r2SCAN run on CoNi4Cu3 (P3m1), (11-20) surface, 6.2 Å film finished: work function = 4.47 eV
PBEsol run on La3PAs2 (Immm) finished: ΔH_f = -1.54 eV per atom
r2SCAN run on USb (Fm-3m), Hf substituting for U, 1 in 16 finished: N(E) within ~0.4 eV of E_F = 1.199 states/eV per atom, DOS spin polarization near E_F = 82.27 %, net μ_spin per cell = 43.79 μB, maximum atom-resolved spin moment = 2.667 μB
PBEsol run on PtTe₅ (P2/m, #10), (100) slab, 15.3 Å film (remark: doubtful) finished: N(E) within ~0.2 eV of E_F = 0.500 states/eV per atom
HSE06 run on Ca₂AuGe₂ (C2/m, #12) (remark: doubtful: it includes the strain energy of another functional's geometry) finished: ΔH_f = -0.69 eV per atom
BEEF-vdW run on Co₃Al₂B₂ (Cmmm, #65), (100) slab, 7.3 Å film (remark: doubtful: the cell's symmetry or starting geometry may have kept it from a lower structure) finished: work function = 4.97 eV
PET-OMat-S (machine-learned potential) run on Fe₂Pt₃Ni (P4/mmm, #123) finished: elastic constant C44 = 104.2 GPa, ν (Hill average) = 0.289, longitudinal sound velocity v_l (polycrystalline) = 4.323 km/s, S-wave velocity of the polycrystalline material = 2.355 km/s, Debye temperature derived from elastic moduli = 326.4 K
GLLB-SC run on Sr₄AsPClBr (P2/m, #10) (remark: doubtful) finished: electron effective mass = 0.51 m0
HSE06 run on HgGa₄As₄S (Cm, #8) finished: calculated largest E_g near the Fermi energy = 1.134 eV, calculated E_LUMO − E_HOMO = 1.134 eV
PBEsol run on BaSrGe₄Sb₄ (P2/m, #10) finished: modulus of rigidity (Hill average) = 27.82 GPa, Hill Young's modulus E_H = 69.34 GPa, ω_max(Γ) of the simulation cell = 174.8 cm-1, SrGe₂Sb₂–BaGe₂Sb₂ mixing energy (R-3m endmembers as reference) = -0.193 meV per atom, ν (Hill average) = 0.246, longitudinal sound velocity v_l (polycrystalline) = 3.750 km/s
r2SCAN run on LaNiRuGe₂ (I-4m2, #119), neutral Ge_Ru center, 25-atom cell finished: avg. 1NN radial relaxation around the defect (+ outward, − inward) = 0.100 Å, largest displacement of a host atom = 0.100 Å
r2SCAN+rVV10 run on InGa₂Te₃ (Cm, #8), isolated sheet, 1 layer finished: ionisation energy = 5.26 eV